Simulation summary

1. clean Si(001)-2×1, with its top layer of Ge, reaction BH3(g) → BH2* + H* (dissociative adsorption) at the two atoms of one dimer (bare Ge and bare Ge), 2.36 nm² cell: r2SCAN+rVV10 length of the newly formed B-Ge bond in the product 1.97 Å, length of the newly formed H-Ge bond in the product 1.55 Å
2. Ge(001)-2×1:H (otherwise fully H-covered) at −3.0% in-plane strain, reaction B2H6(g) → BH3* + BH3(g) (dissociative adsorption) at the two atoms of one dimer (bare Ge and bare Ge), 2.41 nm² surface cell: r2SCAN+rVV10 length of the newly formed B-Ge bond in the product 2.20 Å